GGA-PBEsol run on Cd2MnS3 [P63mc], +1% biaxial strain in the (11-20) plane (remark: not the ground state; without LO-TO splitting) finished: ω_max(Γ) = 319 cm-1